Simulation summary

formula  symmetry  system  theory  result
demicheleite-(Br) (BiSBr)  Pnma, orthorhombic  uniaxial strain ∥ [001]: +2.4%  PBE+D3(BJ)  longest Br–neighbour distance in the first coordination sphere 3.052 Å; average strain perpendicular to the loading direction -0.678 %
PbBr<sub>2</sub>  Cmce, orthorhombic  (001) biaxial strain, ε = -1%  rev-vdW-DF2  longest Br–neighbour distance in the first coordination sphere 3.053 Å
Ru2ClBr5  Amm2  -  PBE+D3(BJ)  longest Br–neighbour distance in the first coordination sphere 2.500 Å
Cs<sub>3</sub>Cl<sub>2</sub>Br  Immm, orthorhombic  -  PBEsol  longest Br–neighbour distance in the first coordination sphere 3.575 Å
Th<sub>2</sub>N<sub>2</sub>BrCl  P2<sub>1</sub>/m, monoclinic  (001) biaxial strain, ε = -3%  r2SCAN  longest Br–neighbour distance in the first coordination sphere 4.288 Å; lattice strain Δd/d<sub>0</sub> of the (001) planes 2.047 %
Bi<sub>4</sub>AsO<sub>4</sub>Br  C2/m, monoclinic  uniaxial strain ∥ [100]: -3%  PBE  longest Br–neighbour distance in the first coordination sphere 4.152 Å; average strain perpendicular to the loading direction 0.661 %
Cs<sub>3</sub>Rb<sub>3</sub>O<sub>2</sub>Br<sub>2</sub>  Fmmm, orthorhombic  -  PBE  longest Br–neighbour distance in the first coordination sphere 4.115 Å
Bi<sub>7</sub>Br<sub>3</sub>  C2/m, monoclinic  at 2 GPa  PBEsol  longest Br–neighbour distance in the first coordination sphere 3.228 Å; relative volume change -5.035 %
Cs<sub>5</sub>RbBr<sub>6</sub>  P2/m, monoclinic  uniaxial strain ∥ [100]: -1.6%  PBE  longest Br–neighbour distance in the first coordination sphere 4.425 Å; average strain perpendicular to the loading direction 0.475 %
MoTe<sub>4</sub>Br  P-1, triclinic  at 2 GPa  r²SCAN+D3(BJ)  longest Br–neighbour distance in the first coordination sphere 3.127 Å; relative volume change -6.774 %
VBrCl  Cm, monoclinic  uniaxial strain ∥ [100]: -0.5%  PBE+D3(BJ)  longest Br–neighbour distance in the first coordination sphere 2.592 Å; average strain perpendicular to the loading direction 0.107 %
Ru<sub>2</sub>PS<sub>2</sub>Br  P2<sub>1</sub>, monoclinic  (001) biaxial strain, ε = +2.25%  LDA  longest Br–neighbour distance in the first coordination sphere 2.712 Å; lattice strain Δd/d<sub>0</sub> of the (001) planes -0.946 %